Formula & Case & Theory & Remark & IR intensity per cell with the field normal to the surface [km/mol] \\
\hline
OH-terminated α-cristobalite SiO$_{2}$(101) with 4.9 single Si-OH groups per nm² & band of the O-H stretch of weakly hydrogen-bonded OH bonded to Si (the higher in wavenumber of 2 such; 2 modes per cell) at the reacting site before the step O-H* + GaMe3 → O-GaMe2* + CH4, 1.6 nm² supercell & r2SCAN+rVV10 & not checked against measurements & 8.9 \\